| Crystal | Symmetry | Case | Theory | Remark | Result |
|---|---|---|---|---|---|
| Fe2MnNi2 | I4mm | -1% uniaxial strain along [001] | MEAM (force field) | - | E_strain 0.418 meV per atom; uniaxial stress (tension positive) -1.119 GPa |
| NbO6SbSn2 | Amm2 | on the lattice of Pb2SbNbO6 | PBEsol | - | mean nearest-neighbor separation 2.021 angstrom; ⟨d⟩ from the Sn site to its 5 NNs 2.465 angstrom |
| C14GeSi | Imm2 | +1.5% biaxial strain in the (001) plane | PBE | - | volume 7 Å³ per atom |
| GeO8Si3 | C2/m | -1% biaxial strain in the (100) plane | PBEsol | - | electron effective mass m* 0.46 m₀ |
| NaCl-type SSc | - | +3% biaxial strain in the (111) plane | PET-OMat-S (machine-learned potential) | - | lowest zone-center optical phonon frequency (negative if imaginary) 288.7 cm-1 |
| HfO8Ti2Zr | C2/m | - | PBEsol | doubtful | hole effective mass (harmonic mean over directions) 0.868 m₀ |
| L12 Pt3Sn | Pm-3m | - | PW91 | - | electronic DOS in a window of about ±0.2 eV centered on the Fermi energy 0.295 states/eV per atom; average Fermi velocity 3.003 10⁵ m/s |
| La7Ni3 | P6_3mc | +2% biaxial strain in the (10-10) plane, other dimensions held | r2SCAN | - | electronic DOS in a window of about ±0.4 eV centered on the Fermi energy 1.069 states/eV per atom |
| Bi2Sb4Se2Te7 | Cm | -3% biaxial strain in the (100) plane | PBE+D3(BJ) | - | longest Sb–X distance (X = first-shell neighbor) 3.204 angstrom; strain along the (100) plane normal 1.837 % |
| AlGaIn2Se6 | P-6m2 | - | SevenNet-l3i5 (machine-learned potential) | without LO-TO splitting | top zone-centre optical mode 332 cm-1 |
| Al4As3Ga2Sb3 | Cm | +0.75% biaxial strain in the (100) plane | PBEsol | - | E_strain 0.794 meV per atom; mean in-plane stress (negative in compression) 0.680 GPa |
| Al3O6Y | C2/m | -2.4% biaxial strain in the (001) plane | PET-OMAD-S (machine-learned potential) | - | E_strain 14.29 meV per atom; mean in-plane stress (negative in compression) -8.572 GPa |
| HfWO4 | Pc | +3% uniaxial strain along [001] | PBEsol | - | volume 11 Å³ per atom |
| Bi3Ni4Sb | P-6m2 | on the lattice of Pd4Bi3Sb | PBEsol | - | electronic DOS in a window of about ±0.2 eV centered on the Fermi energy 0.737 states/eV per atom |
| GeHfO8Si2 | P2 | - | PBE | doubtful | hole effective mass (harmonic mean over directions) 2.328 m₀ |
| CuW | R-3m | - | WC | - | electronic DOS in a window of about ±0.2 eV centered on the Fermi energy 0.620 states/eV per atom; average Fermi velocity 5.735 10⁵ m/s |